r2SCAN gives BaSrGaSi (barium strontium gallium silicide) (Amm2) an abs(C_Q) for Sr of 22.9 MHz, a highest-frequency Sr NQR line of 3.71 MHz, a V_zz at the Ga nucleus of -2.61 ×10²¹ V/m², a η_Q(Ga) of 0.89, an abs(C_Q) for Ga of 10.8 MHz and a highest-frequency Ga NQR line of 6.05 MHz.
r2SCAN predicts that La2Th intermetallic (I4/mmm) has an abs(C_Q) for Th of 1204 MHz and a highest-frequency Th NQR line of 361 MHz.